Calculated properties

Calculations on an isolated Ti adatom on Ti(0001) biaxially compressed by 3% with r²SCAN+rVV10 (remark: not checked against measurements; the clean slab's structure differs between functionals) yield an adatom migration barrier for hopping in the most favourable direction of 0.233 eV.

With RPBE, we obtain for a single Al adatom on Al(111) with W in a quarter of its top layer (remark: not checked against measurements; the added element's arrangement is assumed) an adatom migration barrier for hopping in the most favourable direction of 0.594 eV and an adatom–substrate atom exchange barrier of 0.023 eV.